Simulation summary

formula  symmetry  case  method  remark  result  lab value
CoCu3  P-6m2  (11-20) surface, 6.2 Å film  HSE06 hybrid DFT  doubtful: the cells may be in different spin or electronic states, so their differences needn't come from the stated change  density of states within about 0.2 eV of the Fermi level 0.276 states/eV per atom; spin polarisation near the Fermi level -6.33 %; largest spin moment on one atom 2.188 μB  -
Sb3Se2  R-3m  iodine substitutional on selenium, 1 in 14  rVV10  -  density of states within about 0.4 eV of the Fermi level 0.524 states/eV per atom  -
(100) In2Ga3Sb5 surface  I-4m2  8.9 Å film  HSE06 hybrid DFT  -  calculated smallest direct gap 1.018 eV  bulk Ga0.6In0.4Sb (alloy, F-43m): band gap 0.4 eV (polycrystal, 300 K, electrical and optical)
Sr2IrPdO6  P-1  neutral strontium-site vacancy, 30-atom cell  HISS  doubtful  net spin moment of the cell 7 μB; largest spin moment on one atom 1.359 μB  -
(110) WMn2Si surface  Fm-3m  6.1 Å film  WC  -  density of states within about 0.2 eV of the Fermi level 0.999 states/eV per atom; spin polarisation near the Fermi level -23.24 %; largest spin moment on one atom 1.470 μB  -
Na2LiIrCl6  R3  neutral Na interstitial, 40-atom cell  r2SCAN meta-GGA  -  net spin moment of the cell 1 μB; largest spin moment on one atom 0.229 μB  -
HfZrPd4In2  P-6m2  -  PET-MAD-S 1.6 (machine-learned potential)  -  lowest optical phonon at the zone centre (negative if imaginary) 53.69 cm⁻¹  -
Sn2Ge3  Cm  lead substitutional on tin (next to 3 Ge and 1 Sn), 1 in 12  r²SCAN+rVV10  -  density of states within about 0.4 eV of the Fermi level 0.075 states/eV per atom  -
MnPdAl2  P4/mmm  neutral manganese-on-palladium antisite defect, 32-atom cell  MGGAC  -  density of states within about 0.4 eV of the Fermi level 0.368 states/eV per atom; spin polarisation near the Fermi level -9.01 %; net spin moment of the cell 28.99 μB; largest spin moment on one atom 3.813 μB  -
BiSbTe3  P2_1/m  free-standing 2D crystal, 1 layer  HSE06@PBE  -  electron affinity 4.12 eV  -
Mg3V2O8  Cmce  iron substitutional on magnesium (site 2 of 2), 1 in 6  DD-RSH-CAM  doubtful  calculated widest gap near the Fermi level 4.123 eV  undoped Mg3V2O8 (Cmce): optical gap 3.85 eV (fundamental absorption boundary, optical absorption)
AgCuAu2Sn2  Immm  -  rev-vdW-DF2  doubtful: it relaxed to a cell whose proportions differ from the given one's by over 8%  volume 20.1 Å³ per atom  -
(11-20) CsNiCl3-type RbCoCl3 surface  -  10.4 Å film  HISS  -  largest spin moment on one atom 2.747 μB  -
MgCd2HgSe4  I-42m  -  HSE06 hybrid DFT  -  energy of formation -0.81 eV per atom  -
(100) Ta2PtPd4 surface  C2/m  4.4 Å film  r2SCAN meta-GGA  -  mean distance to the nearest neighbour 2.630 Å; distance between the film's outermost nuclei 3.604 Å; shortest distance between two atoms 2.604 Å  -
(100) Sr2ZnPAs surface  P2_1/m  7.0 Å film  HSE06 hybrid DFT  -  electron affinity 2.40 eV  -
P2WO8  -  N substituting for P in a sheet, 1 in 6  HISS  doubtful  electron affinity 8.28 eV  -
InMn2GaO6  R3  neutral indium-on-manganese antisite defect (site 1 of 2), 40-atom cell, from the pure elements  DFT (PBEsol)  -  defect formation energy 0.75 eV  -
(111) L12 CoPt3 surface  -  6.6 Å film  optB86b-vdW  -  work function 5.56 eV  -
W3CoB3  Cmcm  neutral B interstitial, 42-atom cell  HSE06 hybrid DFT  -  density of states within about 0.4 eV of the Fermi level 0.268 states/eV per atom  -
(100) K2S3 surface  Cmc2_1  14.3 Å film  TASK  -  calculated smallest direct gap 2.353 eV  -
Y4PtGa3  P1  neutral gallium-site vacancy (site 1 of 3), 32-atom cell, from the pure elements  HSE06 hybrid DFT  doubtful: it includes the strain energy of another functional's geometry  defect formation energy 2.23 eV  -
Rb5H3Cl2  C2/m  (100) surface, 18.7 Å film  optB88-vdW  -  ionization potential 2.63 eV  -
In4GaAs5  Cm  neutral arsenic-site vacancy (site 5 of 5), 30-atom cell, from the pure elements  DFT (PBEsol)  -  defect formation energy 2.18 eV  -
MoIr2Al  P4/mmm  -  PET-OMAD-S (machine-learned potential)  -  shear modulus (Hill average) 153.1 GPa; Young's modulus (Hill average) 386.0 GPa; elastic constant C11 507.2 GPa; elastic constant C12 119.4 GPa; elastic constant C13 197.9 GPa; elastic constant C33 380.6 GPa  -
Mo2S2SeTe  Pm  free-standing 2D crystal, 4 layers  r²SCAN+D3(BJ)  -  mean distance to the nearest neighbour 2.470 Å; height between the outermost atoms 23.38 Å; mean spacing of the layers 6.620 Å  -
(11-20) KNaCd2Sb2 surface  P-3m1  9.6 Å film  DFT-LDA  doubtful: it includes the strain energy of another functional's geometry  surface energy 0.37 J/m²  -
A15 Nb3Au  -  vanadium substitutional on niobium, 8.33% V  r2SCAN meta-GGA  -  lattice constant a 5.196 Å; mean distance from the doped site to its 14 nearest neighbours 3.004 Å; change in volume per atom -1.206 %  -
MnAl5Cd  Ama2  -  PET-OMat-S (machine-learned potential)  -  shear modulus (Hill average) 44.88 GPa; Young's modulus (Hill average) 113.7 GPa; highest zone-centre vibration of the computed cell 416.2 cm⁻¹; energy of mixing from MnAl6 and MnCd6 in the Cmcm structure 85.60 meV/atom; Poisson's ratio (Hill average) 0.267; longitudinal speed of sound in a polycrystal 5.689 km/s  -
ZnO  -  -  r2SCAN meta-GGA  -  median energy of the optical transitions 8.044 eV  -
(11-20) ScTlGeCl6 surface  P312  13.4 Å film  DFT (PBEsol)  -  ionization potential 6.62 eV  -
HfZrNb2Sn2  I4mm  antimony substitutional on tin (next to 4 Hf, 4 Nb and 1 Zr), 1 in 10  OFR2  doubtful: it includes the strain energy of another functional's geometry  substitution energy -0.51 eV  -